Computed values

Ag4/Rh(111), most favorable stacked or standing-up configuration / PBEsol / d$_{min}$(Ag-Ag) in the cluster: 2.70 Å / minimum distance to surface Rh atoms: 2.69 Å / net Bader charge of the cluster: 0.24 e / cluster net spin magnetic moment from Hirshfeld analysis: 0.0 Bohr magnetons / E$_{adh}$ (vs. isolated cluster at its as-adsorbed geometry, positive if bound): 6.88 eV
Ag_3 adsorbed on the (2×1) O/Mo(110) surface with 0.50 ML O in triply coordinated sites, most stable flat-lying geometry / r2SCAN+rVV10 / d$_{min}$(Ag-Ag) in the cluster: 2.77 Å / minimum distance to surface Mo atoms: 2.80 Å / net Bader charge of the cluster: -0.11 e / cluster net spin magnetic moment from Hirshfeld analysis: 0.0 Bohr magnetons / E$_{adh}$ (vs. isolated cluster at its as-adsorbed geometry, positive if bound): 5.18 eV